First-principles data

Task: estimate the harmonic transition-state theory on r2SCAN+rVV10//rev-vdW-DF2 result for the conversion of adsorbed CH₃OH to adsorbed CH₂OH plus adsorbed hydrogen on Rh(111) covered beforehand by 1.3 hfac per nm² (1.57 nm² cell, hfac: hexafluoroacetylacetonate) (remark: the same calculation in rev-vdW-DF2 missed its lab check on clean surfaces' barriers; the slab's lower magnetic state isn't used).
Answer: log10 of the forward rate constant in s⁻¹ (200 °C) 6.0, log10 of the forward rate constant in s⁻¹ (300 °C) 7.2, log10 of the forward rate constant in s⁻¹ (400 °C) 8.0 and log10 of the backward rate constant in s⁻¹ (300 °C, per site at unit coverages) 6.4

Q: What does DFT (LDA) give for w-ZnS:Ca with Ca at 8.33% of cation sites (stress-free, one quasi-random Zn44Ca4S48 cell, uniform polarization reversal through the layered hexagonal structure) (remark: not checked against measurements)?
A: The switching barrier is 294.6 meV per formula unit, the energy of the reversed state relative to the start, with the dopants left in place is -0.3 meV per formula unit and the spontaneous polarization (half the charge switched along c) is 62.5 μC/cm².

Task: estimate the PBEsol ΔSCF on r2SCAN+rVV10 geometries result for a Si atom (in SiH; bonded to H, and to 4 Ta of the surface) of reacted SiH4 (split into SiH (on Ta) and 3 × H (on Ta)) on clean Ta(110) surface (coverage 0.81 per nm²) (remark: not checked against measurements; other products may be lower).
Answer: core-level Si 2p3/2 binding-energy shift (relative to Si bonded to 4 H in gaseous SiH4, after adding the adsorbate-free surface's work function) -3.73 eV

Q: What does DFT (r2SCAN) give for an In atom (bonded to 6 O; 3.37 Å from the defect) at an O vacancy (charge 0; the missing O was bonded to 2 In and 1 Ga; nearest metals Ga at 1.6 Å, In at 2.0 Å, In at 2.6 Å, In at 3.1 Å and In at 3.4 Å) in amorphous indium-gallium oxide (2:1 In:Ga) (remark: not checked against measurements; a learned potential made the glass; with the core hole its sign may differ)?
A: The initial-state In 1s binding-energy shift (relative to its element's mean in the defect-free film) is 0.28 eV and the initial-state In 1s binding-energy shift (relative to the same atom without the defect) is 0.07 eV.